r²SCAN gives Sr on Hf's site next to Y on Hf's site in monoclinic HfO2 (P21/c) a binding energy (positive if they attract) (Sr_Hf(-2) + Y_Hf(-1) → Sr_Hf–Y_Hf(-3)) of -0.34 eV. HSE predicts that the Cl_{O}-C_{Al} associate in α-Al₂O₃ (remark: C_Al–Cl_O(-2) can rearrange into a lower defect; C_Al–Cl_O(-2) has rearranged away from the named sites; C_Al–Cl_O can rearrange into a lower defect; the host may rearrange around C_Al(-3)) has a binding energy (positive if they attract) (C_Al(-3) + Cl_O(+1) → C_Al–Cl_O(-2)) of 3.30 eV. HSE gives the Si_{Ga}-C_{O} associate in monoclinic Ga₂O₃ (remark: C_O–Si_Ga(+5) may not be converged; C_O(+5) may not be converged) a binding energy (positive if they attract) (Fermi level at the host's own trapped hole's level) of -1.18 eV. HSE predicts that the F_{O}-Al_{Hf} associate in ordered Hf₀.₅Zr₀.₅O₂ (Pc) (modeled as an ordered alloy) has a binding energy (positive if they attract) (Al_Hf(0) + F_O(+1) → Al_Hf–F_O(+1)) of 0.21 eV, a binding energy (positive if they attract) (Al_Hf(-1) + F_O(+1) → Al_Hf–F_O(0)) of 0.58 eV, a binding energy (positive if they attract) (Al_Hf(-1) + F_O(0) → Al_Hf–F_O(-1)) of 0.44 eV and a binding energy (positive if they attract) (Al_Hf(-1) + F_O(-1) → Al_Hf–F_O(-2)) of 0.33 eV. HSE gives the Mg_{Zr}-Hf_{Zr} associate in monoclinic ZrO₂ (remark: the host may rearrange around Hf_Zr–Mg_Zr(+1); the host may rearrange around Mg_Zr(+2)) a binding energy (positive if they attract) (Fermi level at the host's own trapped hole's level) of -0.05 eV.